Simulation summary

SnGe7C4 (C2) by DFT-r2SCAN (remark: doubtful: the cell and its end members may not have kept one structure) → enthalpy of mixing ΔH_mix from the I-4m2 end members Ge2C and Sn2C 42.68 meV per atom